DFT results

Crystal	System	Method	Remark	Bulk-referenced electron affinity (average of the two surfaces) [eV]
Pca2_1 ZrO2 (100) slab in vacuum (7 cation layers)	polar axis c, bare	HSE06 on r²SCAN+rVV10 geometries	not checked against measurements; the k-mesh can miss a band edge	3.04
freestanding Hf0.5Zr0.5O2 membrane with (110) faces and 8 cation layers, derived from the tetragonal P42/nmc polymorph	indexed on a 3.6 × 3.6 × 5.2 Å cell, Hf and Zr in alternate planes, with 2 H2O taken up on each face per 26 Å² cell	one-shot HSE06 on r²SCAN+rVV10 orbitals and geometries	not checked against measurements; it may have no barrier to the lower form; sensitive to the arrangement of H; only metastable; the k-mesh can miss a band edge	0.70
Pca2_1 HfO2 (110) slab in vacuum (4 cation layers)	polar axis c, bare	one-shot HSE06 on r²SCAN+rVV10 orbitals and geometries	not checked against measurements; the k-mesh can miss a band edge	0.73